First-principles data

Crystal, Symmetry, System, Method, Result
Sc3Cu2Zn, P4/mmm, -, revTPSS, D(E) averaged from about 0.4 eV below to about 0.4 eV above EF 0.835 states/eV per atom
cubic RuPdGa2 intermetallic, "Fm-3m, No. 225", "neutral Ga_Pd defect, supercell of 32 atoms", DFT (LDA), D(E) averaged from about 0.4 eV below to about 0.4 eV above EF 0.502 states/eV per atom
rhombohedral Sc4IrNi2Zn intermetallic, "R-3m, No. 166", -, DFT-HSE06, D(E) averaged from about 0.4 eV below to about 0.4 eV above EF 0.438 states/eV per atom
trigonal IrAl6Si2 (iridium aluminum silicide), "P31m, No. 157", "neutral v_Al defect (4-fold site), supercell of 27 atoms", DFT-PBEsol, D(E) averaged from about 0.4 eV below to about 0.4 eV above EF 0.307 states/eV per atom
HfZrTi2Si8, Pmm2, "Lu substituting for Zr, 1 in 4", HSE12, D(E) averaged from about 0.4 eV below to about 0.4 eV above EF 0.175 states/eV per atom
monoclinic ordered Sn0.5Ge0.5, "Cm, No. 8", -, HSEsol, D(E) averaged from about 0.4 eV below to about 0.4 eV above EF 0.041 states/eV per atom
tetragonal CaMnFeGe2 (calcium manganese iron germanide), "I-4m2, No. 119", "neutral Ge_Fe defect, supercell of 25 atoms", DFT-r2SCAN, D(E) averaged from about 0.4 eV below to about 0.4 eV above EF 0.537 states/eV per atom; spin polarization ratio near the Fermi energy -16.93 %; cell spin magnetic moment 26.7 Bohr magnetons; maximum local spin moment 3.591 Bohr magnetons
orthorhombic MoRu2Co intermetallic, "Pmm2, No. 25", -, DFT (LDA), D(E) averaged from about 0.4 eV below to about 0.4 eV above EF 0.926 states/eV per atom
CaMg6Cu6, C2/m, "neutral Mg vacancy (site 3 of 3), 26-atom cell", HSE12s, D(E) averaged from about 0.4 eV below to about 0.4 eV above EF 0.339 states/eV per atom
hexagonal Ti5Ge3 (titanium germanide), "P6_3/mcm, No. 193", "Ru_Ge defect, substituted fraction x = 1/12", DFT-HSE06, D(E) averaged from about 0.4 eV below to about 0.4 eV above EF 0.501 states/eV per atom
monoclinic Zr3V2C5 (zirconium vanadium carbide), "C2/m, No. 12", -, DFT (LDA), D(E) averaged from about 0.4 eV below to about 0.4 eV above EF 0.415 states/eV per atom
trigonal TiTaGe (titanium tantalum germanide), "P31m, No. 157", "neutral v_Ta defect, supercell of 27 atoms", DFT-r2SCAN, D(E) averaged from about 0.4 eV below to about 0.4 eV above EF 0.541 states/eV per atom
cubic Y2RuNi intermetallic, "Fm-3m, No. 225", -, WC, D(E) averaged from about 0.4 eV below to about 0.4 eV above EF 0.564 states/eV per atom
tetragonal Ni2B (nickel boride), "I4/mcm, No. 140", "Sb_Ni defect, substituted fraction x = 1/16", AM05, D(E) averaged from about 0.4 eV below to about 0.4 eV above EF 0.509 states/eV per atom
tetragonal NbRu3Si2 (niobium ruthenium silicide), "P4/mmm, No. 123", "Mo_Nb defect, substituted fraction x = 1/4", r²SCAN+D3(BJ), D(E) averaged from about 0.4 eV below to about 0.4 eV above EF 0.489 states/eV per atom
V2GaC, P63/mmc, "Ir substituting for Ga, 25% Ir", DFT-PBEsol, D(E) averaged from about 0.4 eV below to about 0.4 eV above EF 0.541 states/eV per atom